Calculated properties

## Mg$_{2}$Gd$_{3}$In (Cmmm)
MACE-MPA-0 (machine-learned potential) results
lowest optical phonon at the zone centre (negative if imaginary): 37.02 cm⁻¹

## ordered In$_{0.8}$Ga$_{0.2}$P$_{0.8}$Sb$_{0.2}$ (Imm2)
WC results
volume: 26.4 Å³/atom

## ordered Si$_{0.5}$Ge$_{0.5}$ (P6$_{3}$mc)
MACE-MPA-0 (machine-learned potential) results
shear modulus (Hill average): 43.90 GPa
Young's modulus (Hill average): 110.3 GPa
elastic constant C11: 136.9 GPa
elastic constant C12: 51.32 GPa
elastic constant C13: 37.48 GPa
elastic constant C33: 153.8 GPa

## Ta4ReTe10 (Cm)
r2SCAN+rVV10 results
density: 9.018 g/cm³
mean distance to the nearest neighbour: 2.752 Å
lattice constant a: 20.24 Å
lattice constant b: 3.654 Å
lattice constant c: 10.96 Å
β of the conventional cell: 96.57 °

## Co4GeSi (P4/mmm), on the lattice of Pt4GeSi
DFT (r2SCAN) results
remark: doubtful
spin polarisation near the Fermi level: -4.18 %

## SrSn$_{2}$Se$_{3}$ (Immm)
revTPSS results
calculated smallest direct gap: 0.836 eV

## CoPtIr$_{2}$Ge$_{2}$Si$_{6}$ (Pm), biaxially strained by -2% in the (001) plane
MACE-MPA-0 (machine-learned potential) results
energy relative to the unstrained cell: 5.942 meV/atom
mean in-plane stress, positive in tension: -3.032 GPa

## lead oxalate (C2/c), biaxially strained by -0.8% in the (010) plane
r2SCAN+rVV10 results
remark: doubtful
hole mass (harmonic mean over directions): 1.690 m_e

## In2Pb (Fm-3m)
DFT (LDA) results
remark: doubtful
density of states within about 0.2 eV of the Fermi level: 0.263 states/eV per atom

## LiCd$_{2}$AlTe$_{4}$ (I$\bar{4}$2m)
DFT-PBEsol results
hole mass (harmonic mean over directions): 0.305 m_e
shear modulus (Hill average): 13.29 GPa
Young's modulus (Hill average): 35.35 GPa
elastic constant C11: 46.67 GPa
elastic constant C12: 27.41 GPa

## Li$_{6}$TaBiO$_{8}$ (Fmm2), -3% [010] uniaxial strain, lateral dimensions fixed
DFT-PBEsol results
mean electron mass: 1.01 m_e

## rutile tin dioxide, biaxially strained by -2.25% in the (100) plane
rigid-ion Morse (force field) results
energy relative to the unstrained cell: 12.72 meV/atom
mean in-plane stress, positive in tension: -7.698 GPa

## ordered GeSe$_{0.25}$Te$_{0.75}$ (Cm)
hybrid DFT (HSE06) results
calculated smallest direct gap: 1.020 eV

## Mo$_{4}$Nb (I4/m)
DFT-PBEsol results
density of states within about 0.2 eV of the Fermi level: 0.517 states/eV per atom

## PuRu$_{3}$C (Pm$\bar{3}$m)
DFT (LDA) results
energy of formation: -0.09 eV/atom

## MgLa$_{2}$SiO$_{6}$ (R$\bar{3}$), biaxially strained by -2.4% in the (0001) plane
SCAN results
mean electron mass: 0.68 m_e